Calculated properties

Q: What does strained cells' stresses (r²SCAN+rVV10) give for Cu2MgGeTe4 (space group I-42m) (temperature: 600, carriers: electrons, doping: 19)?
A: The longitudinal modulus CL as entered in AMSET is 81 GPa.

Q: What does strained cells' stresses (r²SCAN+rVV10) give for KAlTe2 (space group I4/mcm)?
A: The longitudinal modulus CL as entered in AMSET is 45 GPa.

Q: What does strained cells' stresses (r²SCAN+rVV10) give for Mg3HgTe4 (space group I-42m) (temperature: 900, bands: hse06, carriers: holes, doping: 19)?
A: The longitudinal modulus CL as entered in AMSET is 57 GPa.

Q: What does strained cells' stresses (r²SCAN) give for CuCdAlTe3 (space group Cm)?
A: The longitudinal modulus CL as entered in AMSET is 78 GPa.